Computed values

[vdW-DF-cx] PNbC2 in P63mc: DOS near EF (about ±0.2 eV) = 0.722 states/eV per atom
[LDA] Hf3W3Sb2 in R32: DOS near EF (about ±0.2 eV) = 0.445 states/eV per atom
[GGA-PBE] trigonal Fe2Co7Ni in P3m1: DOS near EF (about ±0.2 eV) = 1.012 states/eV per atom, electron spin polarization in an energy window around EF = -62.15 %, maximum local spin moment = 2.399 μB
[rSCAN] cubic LaYTi2O6 in Fm-3m: DOS near EF (about ±0.2 eV) = 0.397 states/eV per atom
[rev-vdW-DF2] fluorite-type CoSi2 in Fm-3m: DOS near EF (about ±0.2 eV) = 0.352 states/eV per atom, Fermi velocity averaged over the Fermi surface = 7.328 10⁵ m/s
[GGA-PBEsol] hexagonal Os in P6_3/mmc: DOS near EF (about ±0.2 eV) = 0.585 states/eV per atom, Fermi velocity averaged over the Fermi surface = 8.046 10⁵ m/s, orientationally averaged unscreened plasma frequency = 8.613 eV, ωp (basal plane) = 8.116 eV, c-axis Drude plasma frequency = 9.530 eV, ⟨ρλ⟩ (orientational average) = 5.484 10⁻¹⁶ Ω m²
[LDA] cubic MnRhHg2 in Fm-3m, at a pressure of 3 GPa: DOS near EF (about ±0.2 eV) = 0.640 states/eV per atom, Fermi velocity averaged over the Fermi surface = 4.583 10⁵ m/s, electron spin polarization in an energy window around EF = -24.13 %, maximum local spin moment = 3.499 μB
[vdW-DF2] trigonal TiMoN2 in P-3m1, +3% uniaxial strain parallel to [1-100]: DOS near EF (about ±0.2 eV) = 0.445 states/eV per atom, Fermi velocity averaged over the Fermi surface = 2.936 10⁵ m/s, E(ε) − E(0) = 10.76 meV/atom, uniaxial stress σ (positive in tension) = 10.51 GPa
[r²SCAN] NbSe2, sheet, biaxial in-plane strain ε = +0.75%: DOS near EF (about ±0.2 eV) = 0.916 states/eV per atom, E(ε) − E(0) = 1.464 meV/atom, mean in-plane 2D stress (positive = tensile) = 0.940 N/m
[LDA] RuNiPt2 in P4/mmm, on the lattice of RuNiCu2: DOS near EF (about ±0.2 eV) = 1.188 states/eV per atom, Fermi velocity averaged over the Fermi surface = 3.687 10⁵ m/s, maximum local spin moment = 0.000 μB
[r2SCAN+rVV10] orthorhombic Ti3NbSi2Ge2 in Pmmm, at a pressure of 16 GPa: DOS near EF (about ±0.2 eV) = 0.512 states/eV per atom
[revPBE] tetragonal TaVS5 in I4mm, constrained to the TaNbS5 lattice: DOS near EF (about ±0.2 eV) = 0.648 states/eV per atom
[SCAN] monoclinic ordered PbSi0.25Ge0.75 in Pm: DOS near EF (about ±0.2 eV) = 0.316 states/eV per atom
[GGA-PBE] trigonal ordered Ga0.5In0.5Sb in P3m1: DOS near EF (about ±0.2 eV) = 0.021 states/eV per atom
[optB88-vdW] rock-salt AlAs in Fm-3m: DOS near EF (about ±0.2 eV) = 0.434 states/eV per atom, Fermi velocity averaged over the Fermi surface = 7.134 10⁵ m/s
[GGA-PBEsol] orthorhombic TiMo2CrB4 in Amm2, (100) biaxial strain, ε = +2%: DOS near EF (about ±0.2 eV) = 0.564 states/eV per atom, electron spin polarization in an energy window around EF = 5.85 %, maximum local spin moment = 0.388 μB